{"formula": "TiSiO4", "sg": "Cmmm", "xc": "PBE", "remark": "doubtful: it includes the strain energy of another functional's geometry", "formation energy [eV/atom]": -2.7}
{"formula": "ordered SnS1.4Se0.6", "sg": "Cm", "xc": "PBE+D3(BJ)", "formation energy [eV/atom]": -0.5}
{"formula": "ordered In0.2Ga0.4Al0.4P", "sg": "Imm2", "xc": "LDA", "formation energy [eV/atom]": -0.4}
{"formula": "ordered In0.5Ga0.25Al0.25Sb", "sg": "P-42m", "xc": "PET-OMAD-S (machine-learned potential)", "formation energy [eV/atom]": -0.1}
{"formula": "CoCu3", "sg": "Pm-3m", "xc": "PBE", "formation energy [eV/atom]": 0.2}
{"formula": "Hf3Ti2MoN6", "sg": "Pm", "xc": "rSCAN", "remark": "doubtful: it includes the strain energy of another functional's geometry", "formation energy [eV/atom]": -1.7}
{"formula": "ordered Cs4.5K1.5InAs3", "sg": "Pm", "xc": "PBE", "formation energy [eV/atom]": -0.4}
{"formula": "LuTaS2Se2", "sg": "Pm", "xc": "PET-OMat-S (machine-learned potential)", "remark": "doubtful: it includes the strain energy of another functional's geometry", "formation energy [eV/atom]": -1.2}
{"formula": "ordered Si0.5Ge0.25Sn0.25", "sg": "P3m1", "xc": "PBEsol", "remark": "doubtful: it includes the strain energy of another functional's geometry", "formation energy [eV/atom]": 0.1}
{"formula": "ordered HfSi0.5Ge0.5O4", "sg": "P-1", "xc": "PBE", "formation energy [eV/atom]": -2.7}
{"formula": "ordered MnS0.5Te0.5", "sg": "R3m", "xc": "PBE", "formation energy [eV/atom]": -0.2}
{"formula": "LaScO3", "sg": "R-3c", "xc": "optB88-vdW", "formation energy [eV/atom]": -3.9}
{"formula": "ordered Ga0.5Al0.5Te", "sg": "P3m1", "case": "freestanding sheet, 1L", "xc": "PBE+D3", "formation energy [eV/atom]": -0.3}
{"formula": "ordered ZnSnAs0.5P1.5", "sg": "C2", "xc": "MACE-MPA-0+D3(BJ) (machine-learned potential)", "formation energy [eV/atom]": -0.2}
{"formula": "Mn2IrAu", "sg": "P4/mmm", "xc": "PBE", "remark": "not the ground state; doubtful: it includes the strain energy of another functional's geometry", "formation energy [eV/atom]": 0.0}
{"formula": "Mg2Mn3O8", "sg": "C2/m", "xc": "PBEsol", "formation energy [eV/atom]": -2.1}
{"formula": "Fe6AlAsN2", "sg": "I-42m", "xc": "PET-OMat-S (machine-learned potential)", "formation energy [eV/atom]": -0.2}
{"formula": "ordered Hf0.5Ti0.5SeTe", "sg": "P2/m", "xc": "PBE+D3(BJ)", "formation energy [eV/atom]": -1.0}
{"formula": "ordered Sn0.25Si0.75O2", "sg": "C2", "xc": "WC", "remark": "doubtful: it includes the strain energy of another functional's geometry", "formation energy [eV/atom]": -2.4}
{"formula": "Sn2GeSi3C6", "sg": "P-62m", "xc": "rVV10", "formation energy [eV/atom]": 0.8}
{"formula": "Bi4AsTeSe3Br", "sg": "Cm", "xc": "PBEsol+D3(BJ)", "formation energy [eV/atom]": -0.3}
{"formula": "CdCr2S4 thiospinel", "xc": "WC", "remark": "doubtful: it includes the strain energy of another functional's geometry", "formation energy [eV/atom]": -0.8}
{"formula": "YGa2AlN4", "sg": "Cmm2", "xc": "MACE-MPA-0+D3(BJ) (machine-learned potential)", "formation energy [eV/atom]": -1.0}
{"formula": "Ca3MgO4", "sg": "Pm-3m", "xc": "MACE-MPA-0 (machine-learned potential)", "formation energy [eV/atom]": -2.9}